According to HLE17, Cl6 Cs2 Pu1 (P-3m1) (remark: doubtful) has a mean electron mass of 2.97 m_e.